First-principles data

Task: estimate the DFT (PBEsol) result for a neutral O vacancy (site 1 of 2) in SiO2 (P213) (24-atom cell, Si-rich) (remark: doubtful: it includes the strain energy of another functional's geometry).
Answer: E_form 0.91 eV

Q: What does DFT (PBE) give for Vac_C^{0} (6-fold site) in Ga4C3 (R-3m, no. 166) (28-atom simulation cell, Ga-rich chemical potentials)?
A: The E_form is 1.41 eV.

Task: estimate the MACE-MPA-0 (machine-learned potential) result for a neutral In-on-Ga antisite (site 2 of 2) in In2GaP3 (P3m1) (36-atom cell, from the pure elements).
Answer: E_form 0.20 eV

Task: estimate the DFT (PBE) result for H_i^{0} in Si3Ge2Sn (Imm2, no. 44) (30-atom supercell, referenced to the pure elements) (remark: doubtful: it includes the strain energy of another functional's geometry).
Answer: E_form 1.49 eV

Task: estimate the r2SCAN meta-GGA result for a neutral O vacancy in spinel CdGa2O4 (Fd-3m) (28-atom cell, from the pure elements).
Answer: E_form 4.27 eV

Q: What does MACE-MPA-0+D3(BJ) (machine-learned potential) give for Vac_Cd^{0} in CdZn3S2Se2 (P3m1, no. 156) (32-atom supercell, referenced to the pure elements)?
A: The E_form is 2.85 eV.

Q: What does PET-OMat-S (machine-learned potential) give for a neutral Te vacancy (next to 3 Mo) in PtMoTe4 (P-6m2) (24-atom cell, from the pure elements) (remark: doubtful: it includes the strain energy of another functional's geometry)?
A: The E_form is 2.77 eV.

Q: What does DFT-LDA give for Cu_Y^{0} in YPtCu4 (F-43m, no. 216) (24-atom supercell, referenced to the pure elements)?
A: The E_form is 3.06 eV.

Q: What does rev-vdW-DF2 give for In_Li^{0} in InLiO (P4/mmm, no. 123) (24-atom supercell, referenced to the pure elements) (remark: doubtful: it includes the strain energy of another functional's geometry)?
A: The E_form is 2.05 eV.

Task: estimate the DFT-LDA result for a neutral H interstitial in Pt (Fm-3m) (27-atom cell, from the pure elements) (remark: doubtful: it includes the strain energy of another functional's geometry).
Answer: E_form -0.02 eV

Task: estimate the r2SCAN meta-GGA result for Vac_N^{0} in Li2PNO2 (Cmc2_1, no. 36) (48-atom supercell, referenced to the pure elements).
Answer: E_form 4.33 eV

Q: What does r2SCAN meta-GGA give for Vac_Mg^{0} in MgInAlO4 (Imma, no. 74) (28-atom supercell, referenced to the pure elements)?
A: The E_form is 8.99 eV.

Q: What does SevenNet-l3i5 (machine-learned potential) give for Vac_Ti^{0} (site 2 of 2) in ZrTi3O8 (Cmmm, no. 65) (24-atom supercell, referenced to the pure elements)?
A: The E_form is 14.36 eV.

Task: estimate the MACE-MPA-0 (machine-learned potential) result for Vac_Ti^{0} in cubic SrTiO3 (40-atom supercell, referenced to the pure elements).
Answer: E_form 14.62 eV

Task: estimate the vdW-DF result for Vac_Ru^{0} in SrRuO3 (Cmcm, no. 63) (30-atom supercell, referenced to the pure elements) (remark: doubtful: it includes the strain energy of another functional's geometry).
Answer: E_form 2.60 eV

Task: estimate the DFT (PBEsol) result for Ni_Te^{0} in NiTe2 (Pa-3, no. 205) (24-atom simulation cell, Te-rich chemical potentials) (remark: doubtful).
Answer: E_form 3.06 eV

Task: estimate the MACE-MPA-0+D3(BJ) (machine-learned potential) result for Vac_Bi^{0} (site 1 of 5) in Bi5SbSeTe5 (P3m1, no. 156) (36-atom supercell, referenced to the pure elements).
Answer: E_form 1.27 eV

Q: What does RPBE give for Vac_O^{0} (site 3 of 4) in Y2TaNbO8 (C2, no. 5) (24-atom supercell, referenced to the pure elements) (remark: doubtful: it includes the strain energy of another functional's geometry)?
A: The E_form is 5.90 eV.

Task: estimate the DFT-LDA result for F_i^{0} in Sn3Ge5 (R3m, no. 160) (32-atom simulation cell, Ge-rich chemical potentials) (remark: doubtful: it includes the strain energy of another functional's geometry).
Answer: E_form -2.61 eV

Q: What does r2SCAN meta-GGA give for Ti_Zr^{0} in Pb2ZrTiO6 (Imm2, no. 44) (40-atom supercell, referenced to the pure elements) (remark: doubtful: it includes the strain energy of another functional's geometry)?
A: The E_form is 1.03 eV.

Q: What does WC give for N_i^{0} in TiAl (P-6m2, no. 187) (36-atom simulation cell, Ti-rich chemical potentials) (remark: doubtful: it includes the strain energy of another functional's geometry)?
A: The E_form is -2.53 eV.

Task: estimate the DFT (PBE) result for Cd_Pb^{0} in PbCdTe2 (R-3m, no. 166) (28-atom supercell, referenced to the pure elements) (remark: doubtful: it includes the strain energy of another functional's geometry).
Answer: E_form -0.07 eV

Q: What does DFT (PBE) give for Cu_i^{0} in MgHgZn2S4 (P3m1, no. 156) (32-atom supercell, referenced to the pure elements)?
A: The E_form is 1.56 eV.

Q: What does r2SCAN meta-GGA give for Vac_Si^{0} in FeSi-type RuSi (P2_13, no. 198) (32-atom simulation cell, Ru-rich chemical potentials) (remark: doubtful: it includes the strain energy of another functional's geometry)?
A: The E_form is 1.42 eV.

Task: estimate the PBE+D3(BJ) result for O_i^{0} in Mo2S3Te (P3m1, no. 156) (24-atom supercell, referenced to the pure elements).
Answer: E_form 0.98 eV

Q: What does DFT (PBE) give for a neutral Ge vacancy (next to 3 Ge and 1 Sn) in Ge2Sn (P-3m1) (24-atom cell, Sn-rich)?
A: The E_form is 0.51 eV.

Task: estimate the r2SCAN meta-GGA result for a neutral S vacancy (next to 3 Cd and 1 Zn) in CdZnS2 (P3m1) (36-atom cell, from the pure elements) (remark: doubtful: it includes the strain energy of another functional's geometry).
Answer: E_form 2.49 eV

Task: estimate the MACE-MPA-0 (machine-learned potential) result for a neutral O vacancy (site 6 of 6) in NbTi3O8 (Pmm2) (24-atom cell, from the pure elements).
Answer: E_form 5.81 eV

Task: estimate the LAK result for Vac_In^{0} (site 2 of 3) in In3GaAs2Sb2 (Pm, no. 6) (32-atom supercell, referenced to the pure elements) (remark: doubtful: it includes the strain energy of another functional's geometry).
Answer: E_form 1.26 eV

Task: estimate the PBE+D3 result for Ca_Mg^{0} (site 2 of 2) in CaMg4O5 (R-3m, no. 166) (40-atom supercell, referenced to the pure elements) (remark: doubtful: it includes the strain energy of another functional's geometry).
Answer: E_form 0.27 eV

Q: What does DFT (PBEsol) give for O_i^{0} in C15 HfW2 (24-atom simulation cell, Hf-rich chemical potentials)?
A: The E_form is -2.21 eV.

Task: estimate the DFT-LDA result for a neutral S vacancy (site 1 of 4) in TaMo3S8 (Pmm2) (24-atom cell, from the pure elements) (remark: doubtful: it includes the strain energy of another functional's geometry).
Answer: E_form 3.99 eV